When Al(CH₃)I* → AlI* + CH₃* on Al-terminated γ-TiAl(110) is calculated with r2SCAN+rVV10//rev-vdW-DF2 (remark: the same calculation in rev-vdW-DF2 missed its lab check; the slab's lower magnetic state isn't used), the activation energy from the adsorbed reactant is 0.41 eV.

When an O atom (bonded to 4 In; 3.53 Å from the defect) at an O vacancy (charge 0; the missing O was bonded to 4 In; nearest metals In at 1.6 Å, In at 2.1 Å, In at 2.1 Å and In at 2.7 Å) in amorphous In₂O₃ is calculated with HSE06 on r2SCAN geometries (remark: such values missed their lab check; a learned potential made the glass; it may ionize in a larger cell), the nuclear quadrupole coupling constant C_Q of ¹⁷O is -2.24 MHz.

We ran rev-vdW-DF2//r2SCAN+rVV10 on the reaction [C2H5S]* + Hf(NMe2)4 → NMe2* + [C2H5S]Hf(NMe2)3 (Hf(NMe2)4 = tetrakis(dimethylamido)hafnium) at a full inhibitor layer of diethyl sulfide (bound by Et2S → C2H5S* + C2H5*; 2.5 per nm²), less one molecule per cell, on clean Ru(0001) (1.57 nm² cell) (remark: not checked against measurements) and found that its overall reaction energy, separated reactants to separated products is 1.29 eV.

When Pd₃In (space group Pm3̄m, no. 221) is calculated with TASK (remark: not checked against measurements), the specific Sharvin conductance, (001) plane is 0.718 ×10¹⁵ S/m², the specific Sharvin conductance, (110) plane is 0.739 ×10¹⁵ S/m², the specific Sharvin conductance, (111) plane is 0.739 ×10¹⁵ S/m² and the orientation-averaged ballistic conductance per unit area is 0.730 ×10¹⁵ S/m².

We ran r2SCAN ΔSCF on HSE06 geometries on a Si atom (bonded to 4 O at 1.59 to 1.64 Å; 2.2 Å from the defect's centre; 3.0 Å into the amorphous SiO2 from the interface) at interstitial H (charge +1; 2.2 Å into the amorphous SiO2 from the interface) in a stack of layer of (001)-oriented m-HfO₂ with an amorphous SiO₂ underlayer (remark: atoms' shifts narrowly missed their lab check; one small model of the interface; includes a wider rearrangement of the stack; the frozen core made Si's shifts 12% too large in test molecules) and found that its Si 2p BE shift (reference: mean peak position inside the amorphous SiO₂, defect absent) is -0.10 eV.

When gaseous Zr(allyl)Cl3 (name: (allyl)trichlorozirconium) is calculated with ωB97X-D3(BJ), the q_Hirshfeld(Zr) is 0.59 e, the total Hirshfeld charge of the allyl fragment is 0.00 e, the minimum Hirshfeld charge on a single Cl atom is -0.21 e and the most positive stockholder (Hirshfeld) charge of any Cl atom is -0.19 e.

We ran optB86b-vdW on a parallel heterobilayer of SnS₂ on ZrS₂ with AbC BcA stacking (sites lettered from the bottom, anions in capitals, strained to a common lattice) (remark: not checked against measurements) and found that its valence band edge referenced to the upper vacuum level is -6.631 eV and its CBM energy referenced to the top-surface vacuum level is -5.589 eV.

When gaseous RhOI (name: iodooxorhodium) is calculated with PBE0-D3(BJ)//ωB97X-D3(BJ) (remark: not checked against measurements), the vertical ionization energy is 9.16 eV and the AEA is 2.90 eV.